r2SCANh predicts that BaSr7Ta16O48 (Cm, monoclinic) has a volume of 13.2 Å³ per atom.

r2SCAN+rVV10 gives AuTeSe (P2/c) a formation energy of -0.06 eV per atom.

DFT-r2SCAN predicts that In8Sb(AsF6)7F6 (R-3, rhombohedral) has a volume of 15.3 Å³ per atom.

DFT-r2SCAN predicts that the (100) face of Zr5Si2Sb2 (Cmce, orthorhombic) has a surface energy of 0.80 J/m².

DFT-r2SCAN gives He in an interstitial position (He_i) in HfZr2C3 (P-3m1, trigonal) a binding energy of one added He atom of -4.27 eV, a volume that one added He atom takes up of 5.2 Å³ and a change of the cell's net moment with one He atom added of 0.00 μB.

r2SCAN+rVV10 gives the (10-2) face of YSb3Te6 (P2_1/m, monoclinic) a surface energy of 0.28 J/m².

r2SCAN+rVV10 predicts that CaTi2Ir2 (I4/mmm) has a bulk modulus of 141 GPa.

DFT-r2SCAN gives HfZrZn2 (Fm-3m, cubic) a density of 9.24 g/cm³, an energy above competing phases of 19 meV/atom, a cohesive energy of 4.03 eV/atom and a states at Fermi level of 0.18 per eV per atom.

r2SCAN+rVV10 predicts that Bi3TeSe3 (P21/m) has a net magnetic moment of 0.00 μB per atom.

DFT-r2SCAN gives Hf9Mo4Ge (P6_3/mmc, hexagonal) a bulk modulus of 144 GPa.

DFT-r2SCAN gives BaSr5Nb36O96 (C2) a formation energy of -2.97 eV per atom.

r2SCAN+rVV10 predicts that Sc2In4O9 (P-3c1, trigonal) has a calculated least direct gap of 3.18 eV.

DD-RSH-CAM with spin-orbit coupling gives Ba3Ta2O8 (R-3m, rhombohedral) a calculated excess of the least direct gap over the band gap by DD-RSH-CAM of 0.03 eV.

DFT-r2SCAN gives CeNi2Zn (P63/mmc) a net magnetic moment of 0.00 μB per atom.

DFT-r2SCAN predicts that the (11-21) face of LaPd2Al3 (P6/mmm, hexagonal) has a work function of 3.86 eV.

r2SCAN+rVV10 predicts that Cs4HfSe4 (I-42m) has a shear modulus of 5 GPa and a Young's modulus of 14 GPa.

DFT-r2SCAN predicts that CuSeCN (R3m, rhombohedral) has a density of 3.58 g/cm³, an energy above competing phases of 363 meV/atom and a cohesive energy of 4.45 eV/atom.

PET-MAD, on structures that it relaxed and DFT didn't gives the (112) face of MnAl3 (I4/mmm, tetragonal) (remark: on (112), next to Mn) a barrier to splitting gaseous CH4 by a learned potential, which relaxed the structures of 0.966 eV, a barrier to splitting adsorbed CH4 by a learned potential, which relaxed the structures of 1.06 eV and a transition-state energy for splitting CH4 by a learned potential, which relaxed the structures of 0.97 eV.

the study of adsorption in HSE06 (starting from r2SCAN's structures) predicts that the (121) face of Zr2O (Pbcn, orthorhombic) has an adsorption energy of H by HSE06 of -1.32 eV.

r2SCAN+rVV10 gives Cd4ZnTe5 (I-4) a density-of-states mass of the electrons of 0.10 mₑ, a density-of-states mass of the holes of 1.61 mₑ, an electrons' least distance to the next band, among the states near their edge of 2.59 eV, an electron mass in the lightest direction of 0.10 mₑ, an electron mass in the heaviest direction of 0.10 mₑ and a distance from the electrons' edge to the other spin's of 0.00 eV.

DFT-HSE06 predicts that Ag16Ge7RuO24 (P1, triclinic) has a density of 6.37 g/cm³ and an energy above competing phases of 53 meV/atom.

r2SCANh gives Al7SbTe16O44 (P1) a calculated band gap with spin-orbit coupling of 1.43 eV, a density of 5.17 g/cm³ and an energy above competing phases of 42 meV/atom.

DFT-r2SCAN predicts that Lu3HfN4 (Cmmm, orthorhombic) has a volume of 12.7 Å³ per atom.

DFT-r2SCAN gives Zn3BeSe4 (P-43m, cubic) a volume of 21.3 Å³ per atom.

DFT (LDA) gives FeB-type HfB a volume of 12.4 Å³ per atom.

DFT-r2SCAN gives PtAg3 (Pm-3m, cubic) a density of 12.95 g/cm³, an energy above competing phases of 27 meV/atom, a cohesive energy of 3.59 eV/atom and a states at Fermi level of 0.30 per eV per atom.

DFT-r2SCAN predicts that Ti3PdO (I4/mcm) has a volume of 13.7 Å³ per atom.

DFT-r2SCAN predicts that L10-ordered MnGa has an energy of the cheapest swap of two unlike atoms of 1.05 eV.

the study of a defect (r2SCAN+rVV10, against HSE06's band edges) gives interstitial Li in MgCd3Te4 (P-43m) a defect's formation energy in mid-gap, under the growth that favours it of 0.12 eV and an interstitial's formation energy in mid-gap, from its element of -1.13 eV.

DFT-r2SCAN predicts that Rb4BiSc(IO3)10 (C2, monoclinic) has a net magnetic moment of 0.00 μB per atom.

DFT-r2SCAN gives TiVB4 (Immm, orthorhombic) a density of 4.84 g/cm³, an energy above competing phases of 6 meV/atom, a cohesive energy of 6.63 eV/atom and a states at Fermi level of 0.29 per eV per atom.

DFT-r2SCAN gives the (001) face of GeSi2O6 (C2, monoclinic) an ionization potential of 8.84 eV.